## VO(PO4) (P4/n)
r2SCAN+rVV10 results
per cent change in a-axis length for a unit-cell volume change of 1 per cent: 0.12
linear strain along c (%) per 1% increase in volume: 0.76

## HgP2 (R3m, rhombohedral)
r2SCAN+rVV10 results
per cent change in a-axis length for a unit-cell volume change of 1 per cent: 0.14
linear strain along c (%) per 1% increase in volume: 0.71